{"compound": "a free-standing (-111) film of 10 cation layers cut from monoclinic (P21/c) Hf0.5Zr0.5O2", "system": "Hf and Zr in alternate planes, bare", "method": "r2SCAN+rVV10", "remark": "not checked against measurements", "mean bond length of O bound to 2 cations (at the face with the lower vacuum level) [Å]": 1.97, "mean Bader charge of O bound to 2 cations (at the face with the lower vacuum level) [e]": -1.20, "mean bond length of O bound to 3 cations (at the face with the lower vacuum level) [Å]": 2.14, "mean Bader charge of O bound to 3 cations (at the face with the lower vacuum level) [e]": -1.33, "mean bond length of O bound to 4 cations (at the face with the lower vacuum level) [Å]": 2.19, "mean Bader charge of O bound to 4 cations (at the face with the lower vacuum level) [e]": -1.36}
{"compound": "substrate-free ZrO2 film 4 cation layers thick, cut parallel to the (211) plane of the antipolar Pbca crystal", "system": "indices based on a 10.1 × 5.3 × 5.1 Å unit cell, bare surfaces", "method": "r2SCAN+rVV10", "remark": "not checked against measurements", "mean bond length of O bound to 2 cations (at the surface) [Å]": 2.00, "mean Bader charge of O bound to 2 cations (at the surface) [e]": -1.25, "mean bond length of O bound to 3 cations (at the surface) [Å]": 2.17, "mean Bader charge of O bound to 3 cations (at the surface) [e]": -1.34, "mean bond length of O bound to 4 cations (at the surface) [Å]": 2.19, "mean Bader charge of O bound to 4 cations (at the surface) [e]": -1.35}
{"compound": "substrate-free HfO2 film with a thickness of 6 cation layers, cut parallel to the (001) plane of the polar Pca21 crystal", "system": "polar axis along c, under +1.5% biaxial strain, clean surfaces labeled by the as-cut polarization", "method": "r2SCAN+rVV10", "remark": "not checked against measurements; the film left that phase as it relaxed, and what it became depends on the search", "mean bond length of O bound to 2 cations (at the polarization's negative face) [Å]": 2.04, "mean Bader charge of O bound to 2 cations (at the polarization's negative face) [e]": -1.28, "mean bond length of O bound to 3 cations (at the polarization's negative face) [Å]": 2.04, "mean Bader charge of O bound to 3 cations (at the polarization's negative face) [e]": -1.27, "mean bond length of O bound to 4 cations (at the polarization's negative face) [Å]": 2.25, "mean Bader charge of O bound to 4 cations (at the polarization's negative face) [e]": -1.37}
{"compound": "free-standing (100)-cut membrane of rutile-structured TiO2 (P42/mnm) comprising 6 cationic layers", "system": "2×2 surface unit cell, area 54 Å², H2O adsorbed on both sides, 8 on each", "method": "r2SCAN+rVV10", "remark": "not checked against measurements", "mean bond length of O bound to 2 cations (at the surface) [Å]": 1.87, "mean Bader charge of O bound to 2 cations (at the surface) [e]": -1.13, "mean bond length of O bound to 3 cations (at the surface) [Å]": 1.97, "mean Bader charge of O bound to 3 cations (at the surface) [e]": -1.19, "mean bond length of OH bound to 1 cation (at the surface) [Å]": 1.94, "mean Bader charge of OH bound to 1 cation (at the surface) [e]": -0.62}